DFT results

formula	space group	functional	formation energy [eV/atom]
Cs₃Tl₂Br₇	#139	r²SCAN+rVV10	-1.40
CsRbAuF₆	#8	r²SCAN	-2.07
Sr₂Ir₃AgGe₄	#115	r²SCAN	-0.52
CoAgZn₂	#123	r²SCAN	-0.01